{"compound": "near-interface N_O in an a-HfO₂/a-InGaZn₄O₇ stack", "system": "z = 4.0 Å into a-InGaZn₄O₇ (z = 0 at interface 2), bonding neighbors: 1 Ga, 2 Zn", "method": "DFT-r2SCAN", "remark": "one site in one model; the glass itself may hold the carrier; includes a wider rearrangement of the stack; not converged with the cell's size; an unsure charge correction; the same calculation in HSE06 missed its lab check", "(+5/+2) charge transition level above the VBM of amorphous InGaZn₄O₇ [eV]": 0.78}